Crystal & System & Theory & Remark & Result \\
\hline
CH$_{3}$C(C)O on Mo(110) & - & r²SCAN+rVV10//rev-vdW-DF2 & the same calculation in rev-vdW-DF2 missed its lab check & E$_{form}$ (ref. CH$_{4}$(g), H$_{2}$O(g), H$_{2}$(g)) 1.91 eV \\
a-Ta$_{2}$O$_{5}$ with an OH site density of 4.7 sites/nm² & MoCl5 adsorbed on a full inhibitor layer of acetic acid (bound by AcOH + OH* → C2H3O2* + H2O; 3.9 per nm²), in-plane cell area 1.27 nm² & optB88-vdW//r²SCAN+rVV10 & not checked against measurements; one patch of a glass that a learned potential made; the slab has a lower form & adsorption energy of the intact molecule, negative when bound -1.51 eV \\
glassy Hf$_{2}$Si$_{2}$O$_{5}$N$_{2}$ & reaction Si-O + H2O → Si-OH + H-O of one molecule with one Si-O bond, at one 1.64 Å bond picked for a low transition state, with the attacked Si bonded to 3 O and 1 N, and the leaving O to 1 Si and 2 Hf at angles of 90° and 138° to the bond, at the transition state & r²SCAN+rVV10 & a learned potential made the glass; other bonds change too; the attacked bond doesn't fully break & ν$_{imag}$ (rest of the glass frozen) 100 cm-1; interatomic distance from the attacked Si center to the leaving-group O 1.70 Å; distance between the attacked Si and the O of the molecule 2.70 Å; separation between the incoming molecule's O and the transferred H 1.49 Å; O···H distance (leaving atom to transferred atom) 1.07 Å \\
glassy Nb$_{2}$O$_{5}$ & one He atom, at one supercell's bottleneck, ringed by 6 Nb and 6 O atoms and centred 1.99 Å from the nearest atom of the empty host, with a closest He–O contact of 2.20 Å & r²SCAN+rVV10 & a learned potential made the glass & length of the jump through the saddle point 2.7 Å; maximum displacement of any glass atom between the initial and final states of the hop 0.3 Å; single-hop migration barrier from the shallower site (coarser settings) 0.07 eV; single-hop migration barrier from the deeper site (coarser settings) 0.15 eV \\
amorphous In-Ga-Zn oxide (In:Ga:Zn = 2:1:2) & O atom (bonded to 2 In and 2 Zn at 1.94 to 2.20 Å), defect-free, quenched sample 3 & r²SCAN & such values missed their lab check; a learned potential made the glass & ¹⁷O QCC (C_Q) -0.79 MHz; EFG tensor asymmetry 0.36 \\
polar orthorhombic Hf$_{0.5}$Zr$_{0.5}$O$_{2}$ (space group Pca2₁) & (001) layer under equibiaxial strain of -1%, one Hf$_{16}$Zr$_{16}$O$_{64}$ special quasi-random cell, domain-wall-free switching through Pbcm with oxygen displaced across the cation layers & r²SCAN+rVV10 & not checked against measurements & ferroelectric switching barrier 148.4 meV per formula unit; half the switched polarization along c 66.4 μC/cm2 \\
gas-phase reaction Hf(NMe2)3(NEtMe) → Hf(NMe2)3 + NEtMe & - & a collision-limit estimate on ωB97M(2)//PBE0-D3(BJ) & not checked against measurements & upper bound on log10(k∞/s⁻¹) at 200 °C -24.2; upper bound on log10(k∞/s⁻¹) at 300 °C -16.5; upper bound on log10(k∞/s⁻¹) at 400 °C -11.1 \\
InGaZnO$_{4}$ (amorphous, 6.9 surface OH per nm²) & C atom (bonded to 3 H and Al; C-Al 1.95 Å) of intact adsorbed AlMe2Cl, at a coverage of 0.86/nm² & r²SCAN on r²SCAN+rVV10 geometries & one small patch, and a learned potential made the glass; the surface is metastable, as it has a lower form; a bond of the surface opens & initial-state Bader charge of C (no core hole) -0.66 e; final-state Bader charge of C, including the core-hole charge -1.36 e; extra electrons in the adsorbate's Bader volumes with the core hole relative to the ground state (overestimate of charge transfer) 0.10 \\
reaction Ir(acac)3* → Ir(CH3C(O)CC(CH3)O)(acac)2* + H* on Ir(111) precovered with 23.6 B per nm² & 1.61 nm² cell, acac: acetylacetonate & harmonic transition-state theory on RPBE//rev-vdW-DF2 & the search may have missed a lower arrangement of the layer & 200 °C forward rate constant, log10(k/s⁻¹) 1.6; 300 °C forward rate constant, log10(k/s⁻¹) 3.6; 400 °C forward rate constant, log10(k/s⁻¹) 5.0; log10 of the reactive sticking coefficient at 300 °C -17.6 \\
a-SiO$_{2}$ terminated by OH at an areal density of 4.1 nm⁻² & band of the symmetric C-H stretch of CH2 bonded to two C (mixed with the symmetric C-H stretch of CH3 bonded to O; one mode per cell) at the reacting site after the step O-H* + Si(nPr)(OMe)3 → O-Si(nPr)(OMe)2* + MeOH, 1.5 nm² per periodic cell & GGA-PBEsol & one small patch, and a learned potential made the glass; the product may have lower forms & average length of the stretching bonds 1.106 Å \\
amorphous indium gallium zinc oxide with an atomic ratio of In:Ga:Zn = 2:1:1 & O atom (bonded to 2 In and 1 Ga; 2.83 Å from the defect) at an O vacancy holding one H (charge +1; as H on metal; the missing O was bonded to 3 In and 1 Zn; nearest metals In at 1.9 Å, In at 2.5 Å, Zn at 2.6 Å, In at 2.7 Å and In at 3.3 Å) & LAK on r²SCAN geometries & such values missed their lab check; a learned potential made the glass; includes a lasting rearrangement of the glass & ¹⁷O QCC (C_Q) 3.46 MHz \\
F on O's site in amorphous In-Ga oxide (In:Ga = 1:1) & at an O site originally bonded to Ga at 1.83 Å, In at 2.11 Å, In at 2.16 Å & HSE & a learned potential made the glass; not checked against measurements; one site in one model & energy of the oxygen vacancy filling reaction with half a molecule of F$_{2}$ (defect charge 0 unfilled and +1 filled, Fermi level at the conduction band minimum, negative if favoured) -4.44 eV; energy of the oxygen vacancy filling reaction with half a molecule of F$_{2}$ (defect charge +2 unfilled and +1 filled, Fermi level at the conduction band minimum, negative if favoured) -5.24 eV \\
cation-anion co-doped bulk Al$_{0.75}$Sc$_{0.25}$N in the graphite-like hexagonal phase (sheets held planar, Hf replacing 8.33% of cations and C replacing 8.33% of anions) & no applied stress, one SQS realization with cell contents Al$_{32}$Sc$_{12}$Hf$_{4}$C$_{4}$N$_{44}$ & DFT-LDA & not checked against measurements & cell length a 3.417 Å; c-axis lattice constant 4.287 Å \\
defect of charge +2 consisting of holes self-trapped as a peroxide in an amorphous oxide of indium, gallium and zinc in the atomic ratio 4:1:1 & on atoms within a few Å of an O site at the top of the valence band, originally bonded to Zn at 2.01 Å, Zn at 2.02 Å, In at 2.13 Å, In at 2.27 Å, Fermi level at the conduction band minimum, against the perfect film & DD-PBE0 & a learned potential made the glass; not checked against measurements, and a related check on crystals missed; one site in one model & formation energy of the defect in the +2 charge state 2.83 eV \\
substitutional Sb at the Ta site 1.3 Å below the Al-terminated Al$_{3}$Ta(110) surface & Sb does not stay on-site when relaxed & r²SCAN+rVV10 on rescaled rev-vdW-DF2 geometries & the same calculation in rev-vdW-DF2 missed its lab check on pure metals & energy change on replacing one tantalum atom with antimony drawn from gaseous SbH$_{3}$ less 3/2 H$_{2}$, the removed atom going to solid tantalum 0.76 eV; E$_{seg}$ (vs. equivalent site 4.0 Å deep, negative when this site is preferred) -1.33 eV \\
NF$_{3}$ on Si(100)(2×1) with a single OH and a single H on each dimer, the OH groups aligned on one side of the row & adsorbed without dissociation, 0.85/nm² & r²SCAN+rVV10 & at best metastable, as a reacted form is lower in r2SCAN+rVV10 & Q$_{Bader}$(adsorbate), net -0.03 e; adsorption-induced vacuum level shift 0.01 eV \\
reaction Me-amd* → CH3CNCH3* + CH3N* on Ru/Si-terminated CsCl-type RuSi(110) & Me-amd: N,N'-dimethylacetamidinate & optB88-vdW//rev-vdW-DF2 & not checked against measurements & reaction energy for separately adsorbed reactants and products -0.03 eV \\
gas-phase ion-pair formation e⁻ + ZnMe(iBu) → Zn(iBu)⁺ + CH3⁻ + e⁻ & - & ωB97M-V//ωB97X-D3(BJ) & not checked against measurements & 0 K thermochemical limit for the reaction 9.82 eV \\
sinoite (Si$_{2}$N$_{2}$O) & tin replacing silicon, charge -1, spin 1/2, about C1 symmetry, nucleus: N with 2 Si at 1.68 to 1.69 Å and 1 Sn at 2.11 Å, 2.11 Å from the atom with the most spin & DD-PBE0 on HSE06 geometries & this charge is never the stable one & ¹⁴N Fermi contact hyperfine constant 6.68 MHz; axial part b of the ¹⁴N hyperfine interaction (A∥ = a$_{iso}$ + 2b) 0.65 MHz; C$_{Q}$(¹⁴N) -2.22 MHz; atomic spin population (Voronoi partitioning) 0.012 electrons \\
amorphous indium gallium zinc oxide with an atomic ratio of In:Ga:Zn = 1:3:2 & O atom (neighbours Ga at 1.80 Å (which has 4 O), Ga at 1.83 Å (4 O), Ga at 2.01 Å (5 O); 2.87 Å from the defect) at an O vacancy holding two H (charge 0; as two H on metals; the missing O was bonded to 2 Ga and 1 Zn; nearest metals Ga at 1.9 Å, Ga at 2.0 Å, Zn at 2.2 Å, Ga at 3.1 Å and Ga at 3.2 Å) & HSE06 on r²SCAN geometries & such values missed their lab check; a learned potential made the glass & ¹⁷O QCC (C_Q) 5.20 MHz; EFG tensor asymmetry 0.21 \\
non-crystalline Si$_{3}$N$_{4}$ with 4.3 surface NH$_{2}$ and 4.3 surface NH per square nanometer & reaction [CHO2]* + Mo(CO)6 → [CHO2]Mo(CO)5* + CO at a full inhibitor layer of HCOOH (bound by HCOOH + NH2* → CHO2* + NH3; 4.3 per nm²), lateral cell area 1.16 nm², under 10 Pa of gas & transition-state theory on HSE06-D3(BJ)//r²SCAN+rVV10 & not checked against measurements; an unconfirmed saddle; its edge-sharing tetrahedra may be unusually reactive; one patch of a glass that a learned potential made; the separated products may be too high; the slab has a lower form; with estimated vibrations & log10 of the site-normalised net rate (s⁻¹) at 150 °C, parallel reactions not considered -10.2; log10 of the site-normalised net rate (s⁻¹) at 250 °C, parallel reactions not considered -8.2; log10 of the site-normalised net rate (s⁻¹) at 350 °C, parallel reactions not considered -6.8 \\
H segregated to the coincidence interface between Ru(0001) and N-terminated wurtzite AlN(000-1) & solute coverage 1 atom per 0.76 nm², 4:3 coincidence cell, 30° rotation, AlN strained 0.5% and 0.5% & r²SCAN & not checked against measurements; an idealized interface, with no sites tried inside the AlN; includes a transfer of charge that parted faces wouldn't have & free-surface segregation energy from an interstitial site in bulk Ru (negative if bound), solute on the AlN fracture surface -2.75 eV \\
CH$_{3}$N(CH$_{2}$)CH$_{2}$CN(CH$_{3}$)CH$_{3}$ on Ni(111) & - & r²SCAN+rVV10//rev-vdW-DF2 & the same calculation in rev-vdW-DF2 missed its lab check & E$_{form}$ (ref. CH$_{4}$(g), NH$_{3}$(g), H$_{2}$(g)) 5.82 eV \\
the gas-phase reaction Cr(nacnac)3 → Cr(nacnac)2 + nacnac & nacnac: N,N'-dimethyl-2,4-pentanediiminato & PBE0-D3(BJ) & - & Cr-N bond length to the leaving ligand in the reactant 2.119 Å; total bond order to the leaving ligand (Wiberg-Mayer analysis) 0.79; total Bader charge of the departing ligand in the reactant complex -0.61 e; electronic dissociation energy to frozen fragments 463 kJ/mol \\